Computed values

wurtzite gallium nitride [P6₃mc], interstitial tungsten atom (Wᵢ), charge +3, spin 1/2, about Cs symmetry, nucleus: Ga with 4 N at 1.90 to 1.97 Å, 2.95 Å from the atom with the most spin, mean of 2 alike
functional: r2SCAN on HSE06 geometries
remark: the isotropic part lacks core polarization; in a test radical the isotropic part was over 25% off the all-electron value
isotropic ⁶⁹Ga hyperfine coupling a: 125 MHz
axial ⁶⁹Ga hyperfine coupling b (A∥ = a + 2b): 4.51 MHz

β-gallium oxide, nitrogen replacing oxygen (N_O), charge 0, spin 1/2, on the O site with 3 Ga at a mean 1.87 Å, about Cs symmetry, nucleus: Ga with 6 O at 1.94 to 2.09 Å, 3.47 Å from the atom with the most spin
functional: DD-PBE0 on HSE06 geometries
remark: the isotropic part lacks core polarization
isotropic ⁶⁹Ga hyperfine coupling a: -4.72 MHz
axial ⁶⁹Ga hyperfine coupling b (A∥ = a + 2b): 0.37 MHz

IGZO [P2/m], gallium on the zinc site neighboring the zinc vacancy (Ga_Zn–V_Zn), Ga and Zn ordered in rows, charge 0, spin 1/2, about Cs symmetry, nucleus: Ga with 5 O at 1.86 to 2.15 Å, 4.47 Å from the atom with the most spin, mean of 2 alike
functional: PBEsol on HSE06 geometries
remark: this charge is never the stable one; the isotropic part lacks core polarization
isotropic ⁶⁹Ga hyperfine coupling a: -8.76 MHz
axial ⁶⁹Ga hyperfine coupling b (A∥ = a + 2b): 0.35 MHz